Relaxed structures from a DFT study of P on Se's site beside P on Se's site in the same plane in free-standing monolayer 2H-WSe2

They can include metastable forms and reference structures, such as a clean host or a free molecule. Learned potentials proposed many of the starting structures, and made any amorphous part.

A slab (P2Se70W36, charge +2), relaxed in r2SCAN+rVV10:
108
Lattice="19.7951 0 0 -9.8975 17.143 0 0 0 19" pbc="T T F"
Se 0.006 1.895 7.794
Se 3.313 1.895 7.837
Se 6.611 1.904 7.848
Se -1.655 4.772 7.795
Se 1.662 4.768 7.825
Se -3.295 7.647 7.834
Se -0.001 7.634 7.838
Se 13.188 7.617 7.848
Se -4.95 10.479 7.843
Se -1.649 10.495 7.839
Se 1.656 10.486 7.848
Se 11.547 10.475 7.849
Se -6.596 13.33 7.843
Se -3.29 13.338 7.844
Se 9.892 13.326 7.847
Se -8.221 16.179 7.834
Se -4.932 16.181 7.839
Se 9.896 1.9 7.858
Se 13.179 1.896 7.858
Se 16.488 1.899 7.886
Se 14.835 4.74 7.852
Se 4.956 4.757 7.853
Se 8.244 4.763 7.857
Se 11.545 4.76 7.861
Se 3.299 7.627 7.853
Se 6.602 7.62 7.855
Se 9.893 7.613 7.856
Se 4.948 10.472 7.857
Se 8.241 10.475 7.856
Se 0.004 13.334 7.852
Se 3.295 13.333 7.858
Se 6.596 13.331 7.861
Se -1.646 16.193 7.852
Se 1.65 16.19 7.86
Se 4.932 16.179 7.858
Se 8.224 16.191 7.851
W 6.598 0.002 9.517
W 4.956 2.844 9.512
W 14.813 2.843 9.532
W -1.599 2.885 9.544
W 1.638 2.853 9.486
W 8.25 2.857 9.525
W 11.538 2.855 9.529
W -3.296 5.732 9.495
W -0.009 5.705 9.487
W 3.295 5.711 9.505
W 6.594 5.717 9.523
W 9.894 5.708 9.526
W 13.206 5.714 9.519
W -1.646 8.596 9.506
W 1.642 8.583 9.512
W 4.95 8.565 9.523
W 8.25 8.572 9.525
W 11.542 8.573 9.518
W 14.841 8.572 9.506
W -6.594 11.43 9.513
W -3.302 11.436 9.512
W 0.002 11.427 9.517
W 3.301 11.43 9.525
W 6.592 11.427 9.526
W 9.897 11.423 9.518
W -4.943 14.279 9.511
W -1.645 14.288 9.518
W 1.645 14.285 9.526
W 4.943 14.277 9.529
W 8.253 14.293 9.518
W 11.546 14.28 9.506
W -9.88 17.136 9.493
W -6.575 17.133 9.506
W -0.002 17.138 9.526
W 3.297 17.141 9.531
W 6.57 17.12 9.532
P 0.019 1.871 10.95
P -1.668 4.793 10.95
Se 3.29 1.898 11.167
Se 6.6 1.901 11.19
Se 9.891 1.9 11.196
Se 13.173 1.898 11.206
Se 16.489 1.9 11.168
Se 1.631 4.75 11.169
Se 4.939 4.751 11.179
Se 8.241 4.762 11.193
Se 11.551 4.765 11.191
Se 14.859 4.757 11.183
Se -3.291 7.637 11.168
Se -0.01 7.615 11.167
Se 3.286 7.615 11.179
Se 6.599 7.619 11.193
Se 9.898 7.616 11.191
Se 13.198 7.624 11.182
Se -4.948 10.475 11.179
Se -1.653 10.488 11.183
Se 1.648 10.478 11.19
Se 4.946 10.469 11.193
Se 8.247 10.478 11.191
Se 11.552 10.479 11.185
Se -6.598 13.334 11.179
Se -3.296 13.335 11.184
Se -0.003 13.328 11.189
Se 3.292 13.329 11.196
Se 6.604 13.334 11.19
Se 9.902 13.331 11.182
Se -8.228 16.188 11.167
Se -4.94 16.181 11.183
Se -1.655 16.19 11.189
Se 1.644 16.186 11.196
Se 4.931 16.172 11.206
Se 8.251 16.203 11.182

A slab (P2Se70W36, charge +1, net moment 1 μB), relaxed in r2SCAN+rVV10:
108
Lattice="19.7951 0 0 -9.8975 17.143 0 0 0 19" pbc="T T F"
Se 0.008 1.899 7.803
Se 3.322 1.892 7.837
Se 14.83 4.747 7.846
Se -1.648 4.775 7.802
Se 1.659 4.762 7.836
Se -3.296 7.639 7.845
Se -0.003 7.644 7.838
Se -1.648 10.493 7.848
Se -8.225 16.177 7.84
Se -4.937 16.183 7.85
Se 6.61 1.9 7.853
Se 9.893 1.903 7.858
Se 13.183 1.898 7.858
Se 16.476 1.889 7.857
Se 4.951 4.76 7.857
Se 8.248 4.764 7.859
Se 11.542 4.758 7.86
Se 3.302 7.625 7.855
Se 6.6 7.618 7.86
Se 9.894 7.618 7.86
Se 13.196 7.619 7.856
Se -4.951 10.481 7.852
Se 1.654 10.483 7.855
Se 4.948 10.475 7.86
Se 8.247 10.477 7.861
Se 11.547 10.474 7.858
Se -6.593 13.33 7.853
Se -3.294 13.333 7.853
Se 0 13.336 7.856
Se 3.298 13.333 7.859
Se 6.596 13.329 7.862
Se 9.893 13.332 7.856
Se -1.645 16.191 7.855
Se 1.646 16.186 7.859
Se 4.932 16.18 7.856
Se 8.232 16.191 7.854
W 0.02 0.001 9.5
W 1.659 2.842 9.496
W 4.959 2.849 9.516
W -1.643 2.867 9.52
W 8.247 2.858 9.525
W 11.538 2.852 9.526
W 14.829 2.85 9.52
W -3.3 5.715 9.498
W 0.003 5.728 9.496
W 3.293 5.716 9.512
W 6.597 5.711 9.525
W 9.898 5.713 9.527
W 13.197 5.712 9.519
W -4.947 8.578 9.516
W -1.648 8.593 9.513
W 1.647 8.575 9.516
W 4.95 8.57 9.525
W 8.247 8.573 9.527
W 11.546 8.568 9.524
W -6.597 11.431 9.522
W -3.3 11.43 9.519
W 0.003 11.432 9.521
W 3.299 11.431 9.526
W 6.595 11.425 9.528
W 9.9 11.429 9.524
W -8.244 14.279 9.516
W -4.941 14.281 9.519
W -1.649 14.288 9.523
W 1.647 14.282 9.526
W 4.947 14.282 9.527
W 8.245 14.291 9.522
W -6.586 17.138 9.511
W -3.295 17.14 9.521
W 0.001 17.141 9.525
W 3.291 17.139 9.527
W 6.574 17.125 9.523
P 0.008 1.897 10.932
P -1.648 4.782 10.927
Se 3.303 1.896 11.177
Se 6.601 1.9 11.19
Se 9.892 1.902 11.194
Se 13.185 1.901 11.193
Se 16.485 1.896 11.172
Se 1.633 4.748 11.17
Se 4.94 4.755 11.182
Se 8.246 4.763 11.193
Se 11.549 4.76 11.19
Se 14.852 4.755 11.181
Se -3.29 7.623 11.172
Se -0.009 7.625 11.177
Se 3.292 7.617 11.185
Se 6.598 7.616 11.193
Se 9.897 7.618 11.192
Se 13.203 7.619 11.185
Se -4.949 10.477 11.188
Se -1.649 10.486 11.188
Se 1.648 10.475 11.189
Se 4.945 10.473 11.194
Se 8.25 10.478 11.193
Se 11.55 10.475 11.189
Se -6.595 13.335 11.187
Se -3.296 13.332 11.189
Se -0.003 13.333 11.191
Se 3.297 13.332 11.194
Se 6.6 13.333 11.192
Se 9.899 13.337 11.187
Se -8.234 16.19 11.176
Se -4.944 16.186 11.185
Se -1.649 16.19 11.191
Se 1.645 16.186 11.194
Se 4.933 16.181 11.198
Se 8.249 16.206 11.179

A slab (P2Se70W36, charge +1, net moment 1 μB), relaxed in r2SCAN+rVV10:
108
Lattice="19.7951 0 0 -9.8975 17.143 0 0 0 19" pbc="T T F"
Se 0.009 1.892 7.781
Se -1.655 4.773 7.781
Se 1.668 4.771 7.817
Se -8.226 16.178 7.848
Se 3.306 1.898 7.857
Se 6.61 1.901 7.865
Se 9.896 1.9 7.88
Se 13.182 1.895 7.87
Se 16.494 1.901 7.885
Se 14.835 4.745 7.862
Se 4.958 4.758 7.868
Se 8.247 4.761 7.879
Se 11.545 4.758 7.88
Se -3.296 7.64 7.851
Se -0.001 7.627 7.859
Se 3.302 7.628 7.866
Se 6.603 7.62 7.875
Se 9.895 7.614 7.878
Se 13.189 7.619 7.865
Se -4.948 10.478 7.869
Se -1.648 10.493 7.859
Se 1.654 10.485 7.867
Se 4.948 10.474 7.879
Se 8.243 10.475 7.878
Se 11.548 10.475 7.872
Se -6.595 13.331 7.869
Se -3.291 13.336 7.869
Se 0.003 13.333 7.878
Se 3.296 13.333 7.88
Se 6.596 13.332 7.88
Se 9.894 13.325 7.865
Se -4.933 16.181 7.859
Se -1.647 16.191 7.877
Se 1.651 16.189 7.883
Se 4.933 16.18 7.869
Se 8.23 16.188 7.864
W 0.016 0.022 9.5
W 6.595 0.003 9.538
W 13.201 0.001 9.547
W 4.958 2.848 9.527
W 14.821 2.848 9.535
W -1.575 2.901 9.511
W 1.602 2.865 9.483
W 8.247 2.855 9.544
W 11.545 2.851 9.546
W -3.275 5.709 9.502
W -0.012 5.667 9.484
W 3.288 5.709 9.516
W 6.595 5.717 9.54
W 9.897 5.709 9.545
W 13.205 5.719 9.533
W -1.654 8.592 9.521
W 1.649 8.58 9.527
W 4.951 8.564 9.541
W 8.25 8.571 9.545
W 11.546 8.571 9.539
W 14.844 8.565 9.527
W -6.595 11.43 9.536
W -3.297 11.432 9.534
W 0.002 11.422 9.538
W 3.298 11.428 9.545
W 6.594 11.428 9.546
W 9.899 11.425 9.539
W -4.942 14.284 9.534
W -1.647 14.286 9.542
W 1.647 14.284 9.548
W 4.945 14.285 9.547
W 8.257 14.289 9.533
W 11.54 14.284 9.526
W -6.585 17.127 9.519
W -0.001 17.139 9.547
W 6.577 17.122 9.535
P 0.006 1.888 11.022
P -1.658 4.77 11.016
Se 3.262 1.91 11.163
Se 6.592 1.903 11.209
Se 9.894 1.902 11.214
Se 13.193 1.903 11.218
Se 16.527 1.92 11.163
Se 1.619 4.741 11.18
Se 4.933 4.752 11.192
Se 8.242 4.761 11.21
Se 11.558 4.763 11.206
Se 14.871 4.759 11.188
Se -3.286 7.611 11.181
Se -0.012 7.583 11.164
Se 3.285 7.609 11.193
Se 6.598 7.617 11.211
Se 9.9 7.616 11.21
Se 13.202 7.619 11.202
Se -4.945 10.469 11.198
Se -1.65 10.476 11.204
Se 1.647 10.469 11.209
Se 4.946 10.469 11.21
Se 8.248 10.478 11.21
Se 11.552 10.477 11.205
Se -6.601 13.339 11.197
Se -3.298 13.332 11.206
Se -0.002 13.326 11.209
Se 3.297 13.331 11.214
Se 6.607 13.34 11.206
Se 9.901 13.335 11.202
Se -8.246 16.203 11.182
Se -4.95 16.188 11.202
Se -1.656 16.191 11.209
Se 1.651 16.19 11.213
Se 4.946 16.186 11.219
Se 8.262 16.214 11.187

A slab (P2Se70W36, charge +1, net moment 3 μB), relaxed in r2SCAN+rVV10:
108
Lattice="19.7951 0 0 -9.8975 17.143 0 0 0 19" pbc="T T F"
Se 0.009 1.902 7.79
Se 3.317 1.895 7.848
Se -1.647 4.771 7.788
Se 1.655 4.765 7.839
Se -3.298 7.637 7.848
Se 0.001 7.638 7.848
Se -8.231 16.182 7.848
Se 6.606 1.902 7.869
Se 9.896 1.904 7.878
Se 13.184 1.895 7.868
Se 16.484 1.897 7.869
Se 4.955 4.762 7.868
Se 8.249 4.761 7.878
Se 11.542 4.758 7.875
Se 14.838 4.751 7.857
Se 3.303 7.623 7.868
Se 6.598 7.619 7.877
Se 9.895 7.618 7.878
Se 13.194 7.617 7.866
Se -4.948 10.482 7.866
Se -1.646 10.489 7.862
Se 1.652 10.483 7.869
Se 4.949 10.477 7.878
Se 8.246 10.474 7.878
Se 11.546 10.475 7.871
Se -6.592 13.33 7.866
Se -3.294 13.336 7.867
Se 0.003 13.338 7.874
Se 3.298 13.332 7.879
Se 6.593 13.33 7.875
Se 9.895 13.331 7.866
Se -4.935 16.186 7.862
Se -1.644 16.19 7.874
Se 1.646 16.188 7.879
Se 4.934 16.184 7.868
Se 8.235 16.188 7.858
W 0.01 0.028 9.5
W 6.602 -0.001 9.537
W 9.897 0 9.545
W 1.632 2.84 9.493
W -1.607 2.883 9.512
W 4.951 2.854 9.528
W 8.246 2.855 9.544
W 11.549 2.853 9.543
W 14.828 2.853 9.528
W -3.268 5.707 9.499
W -0.025 5.706 9.494
W 3.291 5.709 9.521
W 6.598 5.713 9.542
W 9.897 5.713 9.544
W 13.2 5.712 9.531
W -4.948 8.573 9.525
W -1.65 8.58 9.519
W 1.648 8.574 9.528
W 4.948 8.571 9.542
W 8.246 8.57 9.545
W 11.55 8.571 9.538
W -6.598 11.428 9.535
W -3.296 11.432 9.533
W 0.002 11.432 9.537
W 3.297 11.426 9.544
W 6.598 11.428 9.544
W 9.899 11.431 9.538
W -8.245 14.285 9.525
W -4.944 14.286 9.533
W -1.649 14.285 9.541
W 1.65 14.284 9.545
W 4.947 14.288 9.543
W 8.248 14.288 9.531
W -6.59 17.137 9.52
W 3.297 17.141 9.543
W 6.585 17.129 9.529
P 0.002 1.904 11.011
P -1.649 4.765 11.018
Se 3.278 1.904 11.18
Se 6.59 1.902 11.206
Se 9.896 1.906 11.211
Se 13.198 1.903 11.211
Se 16.514 1.915 11.17
Se 1.612 4.741 11.172
Se 4.934 4.756 11.197
Se 8.246 4.761 11.211
Se 11.555 4.762 11.206
Se 14.875 4.762 11.184
Se -3.288 7.607 11.18
Se -0.011 7.6 11.179
Se 3.288 7.608 11.197
Se 6.594 7.616 11.211
Se 9.901 7.62 11.208
Se 13.207 7.616 11.198
Se -4.945 10.473 11.198
Se -1.649 10.472 11.198
Se 1.644 10.469 11.206
Se 4.947 10.474 11.211
Se 8.251 10.478 11.208
Se 11.55 10.477 11.204
Se -6.598 13.337 11.198
Se -3.3 13.332 11.205
Se -0.002 13.331 11.209
Se 3.3 13.331 11.211
Se 6.603 13.339 11.206
Se 9.901 13.343 11.198
Se -8.251 16.205 11.18
Se -4.95 16.192 11.199
Se -1.652 16.189 11.209
Se 1.648 16.189 11.212
Se 4.948 16.191 11.211
Se 8.262 16.214 11.184

A slab (P2Se70W36, net moment 2 μB), relaxed in r2SCAN+rVV10:
108
Lattice="19.7951 0 0 -9.8975 17.143 0 0 0 19" pbc="T T F"
Se 0.009 1.898 7.79
Se -1.65 4.773 7.788
Se 1.659 4.767 7.829
Se 3.311 1.896 7.853
Se 6.607 1.902 7.867
Se 9.896 1.902 7.877
Se 13.184 1.896 7.868
Se 16.489 1.9 7.875
Se 14.838 4.748 7.859
Se 4.954 4.76 7.867
Se 8.247 4.761 7.877
Se 11.545 4.759 7.877
Se -3.296 7.638 7.85
Se -0.001 7.633 7.853
Se 3.301 7.624 7.867
Se 6.6 7.619 7.875
Se 9.896 7.616 7.877
Se 13.193 7.619 7.865
Se -4.948 10.48 7.867
Se -1.647 10.491 7.86
Se 1.653 10.484 7.867
Se 4.948 10.475 7.877
Se 8.245 10.476 7.877
Se 11.548 10.476 7.873
Se -6.594 13.332 7.868
Se -3.293 13.336 7.869
Se 0.003 13.335 7.875
Se 3.297 13.333 7.878
Se 6.596 13.333 7.878
Se 9.895 13.33 7.866
Se -8.229 16.182 7.85
Se -4.934 16.184 7.86
Se -1.646 16.191 7.875
Se 1.648 16.189 7.88
Se 4.935 16.183 7.868
Se 8.233 16.19 7.861
W 0.012 0.025 9.502
W 6.598 0.001 9.536
W 9.896 -0.001 9.544
W 13.198 0 9.542
W -1.598 2.889 9.512
W 1.622 2.854 9.49
W 4.954 2.851 9.526
W 8.247 2.855 9.542
W 11.546 2.852 9.542
W 14.825 2.851 9.529
W -3.272 5.708 9.5
W -0.017 5.69 9.491
W 3.288 5.708 9.518
W 6.595 5.714 9.539
W 9.897 5.711 9.542
W 13.205 5.716 9.53
W -1.651 8.588 9.519
W 1.648 8.577 9.526
W 4.948 8.567 9.539
W 8.248 8.571 9.543
W 11.549 8.57 9.537
W 14.846 8.569 9.525
W -6.594 11.43 9.535
W -3.296 11.432 9.533
W 0.001 11.427 9.536
W 3.297 11.428 9.542
W 6.596 11.429 9.543
W 9.898 11.43 9.538
W -8.25 14.286 9.526
W -4.943 14.286 9.533
W -1.648 14.286 9.539
W 1.648 14.284 9.544
W 4.945 14.287 9.543
W 8.254 14.291 9.532
W -6.585 17.133 9.52
W 6.581 17.127 9.53
P 0.003 1.9 11.008
P -1.653 4.771 11.016
Se 3.273 1.907 11.171
Se 6.592 1.904 11.204
Se 9.895 1.904 11.209
Se 13.195 1.904 11.21
Se 16.518 1.918 11.166
Se 1.614 4.742 11.177
Se 4.933 4.755 11.192
Se 8.244 4.761 11.206
Se 11.557 4.763 11.202
Se 14.874 4.76 11.185
Se -3.286 7.608 11.178
Se -0.011 7.593 11.171
Se 3.286 7.609 11.192
Se 6.596 7.617 11.207
Se 9.9 7.618 11.206
Se 13.205 7.618 11.198
Se -4.944 10.471 11.196
Se -1.65 10.475 11.199
Se 1.645 10.469 11.203
Se 4.946 10.472 11.207
Se 8.249 10.478 11.206
Se 11.551 10.478 11.201
Se -6.599 13.338 11.196
Se -3.299 13.333 11.202
Se -0.002 13.329 11.206
Se 3.298 13.331 11.209
Se 6.605 13.34 11.203
Se 9.901 13.34 11.198
Se -8.248 16.205 11.18
Se -4.949 16.19 11.199
Se -1.653 16.191 11.206
Se 1.649 16.19 11.208
Se 4.946 16.189 11.212
Se 8.26 16.216 11.185

A slab (P2Se70W36), relaxed in r2SCAN+rVV10:
108
Lattice="19.7951 0 0 -9.8975 17.143 0 0 0 19" pbc="T T F"
Se 0.008 1.903 7.808
Se 3.323 1.891 7.835
Se -1.646 4.768 7.807
Se -3.296 7.641 7.842
Se 0.001 7.645 7.834
Se -4.948 10.484 7.847
Se -1.647 10.492 7.844
Se -6.591 13.329 7.847
Se -3.293 13.336 7.848
Se -8.227 16.182 7.843
Se -4.933 16.184 7.844
Se 6.608 1.903 7.852
Se 9.896 1.905 7.856
Se 13.183 1.896 7.857
Se 16.478 1.894 7.864
Se 14.837 4.747 7.853
Se 1.65 4.761 7.852
Se 4.952 4.762 7.857
Se 8.248 4.763 7.859
Se 11.544 4.76 7.86
Se 3.301 7.62 7.857
Se 6.599 7.618 7.86
Se 9.897 7.618 7.859
Se 13.198 7.616 7.854
Se 1.654 10.484 7.852
Se 4.951 10.475 7.859
Se 8.248 10.475 7.859
Se 11.546 10.475 7.856
Se 0.004 13.338 7.851
Se 3.299 13.331 7.856
Se 6.596 13.33 7.86
Se 9.896 13.335 7.854
Se -1.643 16.19 7.851
Se 1.646 16.188 7.856
Se 4.936 16.182 7.857
Se 8.231 16.189 7.853
W 0.014 0.012 9.498
W 9.897 -0.001 9.521
W 1.666 2.83 9.502
W -1.644 2.859 9.54
W 4.955 2.853 9.513
W 8.25 2.857 9.522
W 11.541 2.854 9.524
W 14.823 2.851 9.523
W -3.282 5.719 9.498
W -0.014 5.741 9.502
W 3.291 5.708 9.513
W 6.598 5.713 9.524
W 9.897 5.714 9.525
W 13.2 5.709 9.519
W -4.95 8.584 9.511
W -1.645 8.59 9.506
W 1.65 8.578 9.513
W 4.948 8.571 9.524
W 8.248 8.571 9.525
W 11.55 8.569 9.52
W -6.594 11.43 9.516
W -3.298 11.433 9.513
W 0.002 11.435 9.516
W 3.301 11.429 9.522
W 6.598 11.427 9.525
W 9.898 11.432 9.52
W -8.238 14.277 9.511
W -4.943 14.284 9.513
W -1.646 14.287 9.517
W 1.649 14.284 9.521
W 4.944 14.281 9.524
W 8.246 14.289 9.519
W -6.579 17.136 9.506
W -3.292 17.14 9.516
W 3.291 17.137 9.525
W 6.582 17.124 9.523
P 0.015 1.892 10.945
P -1.651 4.78 10.942
Se 3.311 1.891 11.178
Se 6.6 1.9 11.184
Se 9.893 1.903 11.19
Se 13.181 1.897 11.193
Se 16.475 1.891 11.172
Se 1.623 4.745 11.167
Se 4.942 4.755 11.181
Se 8.247 4.761 11.19
Se 11.549 4.761 11.188
Se 14.86 4.756 11.178
Se -3.291 7.63 11.165
Se -0.005 7.635 11.177
Se 3.29 7.615 11.181
Se 6.597 7.617 11.19
Se 9.901 7.62 11.188
Se 13.206 7.62 11.181
Se -4.945 10.481 11.182
Se -1.648 10.486 11.179
Se 1.647 10.479 11.183
Se 4.948 10.475 11.19
Se 8.251 10.477 11.188
Se 11.551 10.478 11.182
Se -6.592 13.333 11.182
Se -3.296 13.334 11.181
Se -0.001 13.334 11.185
Se 3.296 13.33 11.189
Se 6.6 13.334 11.188
Se 9.904 13.339 11.181
Se -8.233 16.191 11.165
Se -4.939 16.186 11.18
Se -1.648 16.188 11.185
Se 1.643 16.186 11.189
Se 4.935 16.18 11.193
Se 8.251 16.204 11.178

A slab (P2Se70W36, charge +1, net moment 1 μB), relaxed in HSE06:
108
Lattice="19.7233 0 0 -9.8616 17.0809 0 0 0 19" pbc="T T F"
Se 0.007 1.884 7.779
Se -1.651 4.758 7.778
Se 1.667 4.758 7.808
Se -3.288 7.618 7.848
Se -8.194 16.116 7.847
Se 3.295 1.893 7.863
Se 6.587 1.895 7.869
Se 9.861 1.895 7.887
Se 13.133 1.888 7.875
Se 16.436 1.898 7.9
Se 4.942 4.744 7.872
Se 8.217 4.745 7.886
Se 11.503 4.742 7.887
Se 14.779 4.729 7.868
Se 0 7.6 7.864
Se 3.293 7.602 7.872
Se 6.579 7.594 7.881
Se 9.858 7.587 7.885
Se 13.139 7.593 7.868
Se -4.931 10.442 7.872
Se 1.648 10.449 7.87
Se 4.931 10.437 7.886
Se 8.213 10.437 7.885
Se 11.504 10.437 7.877
Se -1.641 10.457 7.861
Se -6.571 13.282 7.872
Se -3.279 13.289 7.873
Se 0.004 13.287 7.883
Se 3.285 13.285 7.887
Se 6.571 13.284 7.887
Se 9.858 13.275 7.868
Se -4.913 16.124 7.861
Se -1.64 16.134 7.883
Se 1.645 16.132 7.892
Se 4.914 16.123 7.875
Se 8.199 16.129 7.869
W 0.021 0.023 9.498
W 6.571 0.004 9.539
W 4.944 2.841 9.527
W 8.215 2.844 9.547
W 11.505 2.842 9.55
W 14.76 2.841 9.539
W -1.549 2.903 9.512
W 1.584 2.868 9.473
W -0.011 5.631 9.473
W -3.258 5.697 9.498
W 3.271 5.685 9.517
W 6.57 5.699 9.543
W 9.86 5.69 9.549
W 13.157 5.702 9.535
W 4.934 8.534 9.544
W 8.218 8.54 9.548
W 11.504 8.541 9.541
W 14.786 8.534 9.525
W -1.655 8.562 9.517
W 1.646 8.553 9.527
W -6.572 11.388 9.536
W -3.283 11.392 9.534
W 0.002 11.381 9.539
W 3.284 11.386 9.548
W 6.571 11.387 9.549
W 9.862 11.386 9.541
W -4.924 14.235 9.534
W -1.642 14.235 9.544
W 8.23 14.237 9.536
W 11.497 14.232 9.525
W -6.562 17.06 9.517
W 6.552 17.056 9.539
W 9.86 -0.001 9.551
W 13.155 0.003 9.552
W 1.643 14.233 9.551
W 4.927 14.236 9.55
P 0.006 1.877 11.026
P -1.659 4.761 11.028
Se 3.243 1.906 11.149
Se -0.015 7.549 11.149
Se 6.566 1.896 11.208
Se 9.858 1.897 11.213
Se 13.144 1.897 11.221
Se 16.471 1.918 11.154
Se 1.606 4.723 11.179
Se 4.914 4.736 11.19
Se 8.212 4.745 11.209
Se 11.516 4.749 11.204
Se 14.821 4.748 11.184
Se -3.277 7.588 11.177
Se 3.273 7.581 11.191
Se 6.573 7.59 11.212
Se 9.864 7.59 11.209
Se 13.154 7.594 11.201
Se -4.927 10.433 11.193
Se -1.644 10.437 11.2
Se 1.639 10.431 11.208
Se 4.928 10.432 11.209
Se 8.219 10.44 11.209
Se 11.51 10.44 11.203
Se -6.577 13.291 11.193
Se -3.287 13.284 11.203
Se -0.003 13.278 11.207
Se 3.285 13.282 11.213
Se 6.584 13.292 11.205
Se 9.867 13.287 11.201
Se -8.215 16.142 11.179
Se -4.932 16.131 11.199
Se -1.651 16.133 11.207
Se 1.644 16.132 11.212
Se 4.927 16.128 11.222
Se 8.235 16.155 11.184

A slab (P2Se70W36, net moment 2 μB), relaxed in HSE06:
108
Lattice="19.7233 0 0 -9.8616 17.0809 0 0 0 19" pbc="T T F"
Se 0.01 1.891 7.792
Se -1.645 4.758 7.789
Se 1.655 4.753 7.826
Se -8.197 16.121 7.849
Se 3.301 1.89 7.856
Se 6.584 1.896 7.871
Se 9.86 1.896 7.883
Se 13.135 1.889 7.873
Se 16.428 1.893 7.881
Se 4.937 4.745 7.872
Se 8.217 4.745 7.884
Se 11.503 4.742 7.884
Se 14.782 4.732 7.863
Se -3.286 7.614 7.85
Se -0.001 7.606 7.856
Se 3.291 7.597 7.872
Se 6.576 7.592 7.881
Se 9.859 7.589 7.883
Se 13.143 7.592 7.869
Se -4.93 10.442 7.871
Se 1.647 10.446 7.872
Se 4.931 10.438 7.884
Se 8.215 10.437 7.883
Se 11.505 10.438 7.878
Se -1.641 10.454 7.863
Se -6.57 13.283 7.871
Se -3.281 13.288 7.872
Se 0.003 13.288 7.88
Se 3.285 13.284 7.884
Se 6.571 13.284 7.884
Se 9.859 13.28 7.87
Se -4.915 16.126 7.863
Se -1.639 16.133 7.88
Se 1.642 16.131 7.886
Se 4.915 16.124 7.872
Se 8.201 16.13 7.865
W 0.017 0.022 9.498
W 6.574 0.001 9.536
W 9.86 0 9.546
W 13.151 0.001 9.545
W 1.615 2.85 9.484
W 4.937 2.842 9.526
W 8.216 2.845 9.544
W 11.505 2.842 9.545
W 14.768 2.843 9.531
W -1.589 2.884 9.51
W -3.258 5.692 9.497
W -0.016 5.665 9.485
W 3.273 5.686 9.519
W 6.571 5.695 9.541
W 9.861 5.691 9.545
W 13.157 5.698 9.532
W 1.643 8.547 9.526
W 4.93 8.536 9.542
W 8.218 8.54 9.546
W 11.506 8.539 9.539
W 14.79 8.538 9.525
W -1.648 8.557 9.517
W -6.571 11.388 9.535
W -3.283 11.391 9.533
W 0.001 11.386 9.537
W 3.285 11.386 9.544
W 6.572 11.387 9.546
W 9.862 11.389 9.539
W -4.925 14.235 9.532
W -1.642 14.235 9.541
W 1.643 14.232 9.546
W 4.927 14.236 9.545
W 8.225 14.239 9.533
W 11.503 14.233 9.525
W -6.563 17.069 9.517
W 6.556 17.063 9.532
P 0.004 1.891 11.003
P -1.65 4.759 11.022
Se 3.257 1.901 11.163
Se 6.566 1.897 11.201
Se 9.859 1.898 11.208
Se 13.147 1.897 11.21
Se 16.459 1.913 11.159
Se 1.603 4.724 11.174
Se 4.914 4.738 11.189
Se 8.213 4.744 11.205
Se 11.516 4.747 11.2
Se 14.824 4.746 11.181
Se -3.275 7.582 11.175
Se -0.013 7.563 11.163
Se 3.273 7.58 11.19
Se 6.571 7.589 11.207
Se 9.865 7.591 11.205
Se 13.157 7.592 11.196
Se -4.926 10.433 11.192
Se -1.644 10.436 11.195
Se 1.638 10.431 11.202
Se 4.928 10.434 11.205
Se 8.219 10.441 11.205
Se 11.509 10.44 11.199
Se -6.575 13.29 11.192
Se -3.287 13.284 11.199
Se -0.002 13.28 11.203
Se 3.286 13.283 11.208
Se 6.582 13.293 11.201
Se 9.866 13.292 11.196
Se -8.217 16.146 11.176
Se -4.932 16.132 11.194
Se -1.648 16.132 11.203
Se 1.643 16.132 11.207
Se 4.928 16.13 11.211
Se 8.232 16.158 11.181
